Q: What does HSE06 hybrid DFT give for InCr₄Se₈ (F4̄3m, cubic)?
A: The computed band gap is 0.00 eV.

Q: What does r2SCAN+rVV10 give for Ca₂GeSe₄ (P2₁, monoclinic)?
A: The distance to the next valence band is 0.01 eV.

Task: estimate the r2SCAN meta-GGA result for LiPuO₂ (P2₁/c, monoclinic).
Answer: electron density of states mass 2.5 m_e, effective density of conduction states at 300 K 9.7e+19 per cm³, distance to the next conduction band of its spin 0.10 eV, distance to the conduction bottom of the other spin 0.28 eV, hole mass 28 m_e and hole density of states mass 17 m_e

Task: estimate the r2SCAN meta-GGA result for Mg₅Zr₄ (I4/mmm, tetragonal) (remark: metallic, and in good metals electrons carry most of the heat).
Answer: bulk over shear modulus 1.73, longitudinal sound speed 5.24 km/s, transverse sound speed 2.99 km/s, mean sound speed 3.32 km/s, Debye temperature 349 K and minimum lattice thermal conductivity 0.78 W/(m K)

Task: estimate the r2SCAN+rVV10 result for the 121Sb Mössbauer spectrum of Ba2ScPd3Sb4 (P-4m2).
Answer: mean isomer shift against InSb 0.54 mm/s

Task: estimate the r2SCAN+rVV10 result for BiH₄Cl (P2₁/m, monoclinic).
Answer: formation energy -0.22 eV per atom

Q: What does r2SCAN shifted to the HSE06 gap give for SrPb₂NpO₆ (R3, rhombohedral)?
A: The refractive index at 589 nm (across c) is 2.31 and the refractive index at 589 nm (along c) is 2.26.

Task: estimate the r2SCAN meta-GGA result for Zn₆P₅ (R3̄c, rhombohedral).
Answer: mean Bader basin volume (Zn) 13.2 Å³ and mean Bader basin volume (P) 21.8 Å³

Q: What does r2SCAN meta-GGA give for CsEuO₂ (P6₃/mmc, hexagonal)?
A: The electrons per atom (filled shells, O 2p) is 5.0 and the band centre from the valence band top (filled shells, O 2p) is -2.13 eV.

Q: What does r2SCAN meta-GGA give for LaNiPt2 (R-3m)?
A: The nearest neighbours (Ni–Pt) is 2.57 Å, the nearest neighbours (La–Pt) is 3.11 Å and the nearest neighbours (La–Ni) is 3.15 Å.

Q: What does r2SCAN meta-GGA give for Ti₂MoSb (P4/mmm, tetragonal)?
A: The net spin moment (with spin-orbit coupling) is 0.33 μB per formula unit.

Task: estimate the r2SCAN meta-GGA result for CsRuP₂O₇ (C2, monoclinic).
Answer: electron mass (at 7° from the normal to the bc plane) 12 m_e and electron mass (along b) 32 m_e

Task: estimate the r2SCAN meta-GGA result for NaRhBi (P4/nmm, tetragonal).
Answer: states at Fermi level with spin-orbit coupling 0.70 per eV per atom

Q: What does r2SCAN meta-GGA give for Ca₂Co₂GaC (Immm, orthorhombic)?
A: The field gradient Vzz (Ca) is 2.64 ×10²¹ V/m², the field gradient's asymmetry (Ca) is 0.50, the quadrupole coupling size (Ca) is 2.60 MHz, the highest NQR line (Ca) is 0.543 MHz, the field gradient Vzz (Co) is 4.64 ×10²¹ V/m² and the field gradient's asymmetry (Co) is 0.65.

Q: What does r2SCAN meta-GGA give for BaNi₂Al₂ (P4/nmm, tetragonal)?
A: The mean Bader charge (Ba) is 1.18 e, the mean Bader charge (Ni) is -1.77 e and the mean Bader charge (Al) is 1.18 e.

Task: estimate the r2SCAN meta-GGA result for Y₂InGe (P2₁/m, monoclinic).
Answer: permittivity at 633 nm (ε1) 5.7 and permittivity at 633 nm (ε2) 12

Task: estimate the r2SCAN meta-GGA result for KGa (Pnma, orthorhombic).
Answer: volume 35.9 Å³ per atom

Q: What does r2SCAN meta-GGA give for InAl₂Ge₂ (P3̄m1, trigonal)?
A: The plasma frequency is 4.89 eV, the rms Fermi velocity is 7.44 ×10⁵ m/s, the resistivity times mean free path is 17.4 ×10⁻¹⁶ Ω m², the lowest plasma frequency is 4.84 eV, the highest plasma frequency is 4.92 eV and the resistivity times mean free path along best axis is 17.2 ×10⁻¹⁶ Ω m².

Q: What does r2SCAN meta-GGA give for Li₂AuPS₄ (I4̄, tetragonal)?
A: The volume is 20.1 Å³ per atom.

Q: What does r2SCAN meta-GGA give for Ca₂Pd₄CuAs₃ (P4̄m2, tetragonal)?
A: The volume is 18.5 Å³ per atom.

Q: What does r2SCAN meta-GGA give for Au4AlGe (C2/c)?
A: The formation energy is -0.05 eV per atom.

Task: estimate the r2SCAN meta-GGA result for Fe₄Co₃ (C2/m, monoclinic).
Answer: bulk modulus 196 GPa

Q: What does r2SCAN meta-GGA give for Zn₄Ga₃ (Immm, orthorhombic)?
A: The mean Bader charge (Zn) is 0.06 e and the mean Bader charge (Ga) is -0.08 e.

Task: estimate the r2SCAN shifted to the HSE06 gap result for RaSi₆N₈ (Imm2, orthorhombic).
Answer: refractive index at long wavelengths 2.06, electronic permittivity 4.25, refractive index at 589 nm 2.10, birefringence at long wavelengths 0.035, birefringence at 589 nm 0.040 and Abbe number 38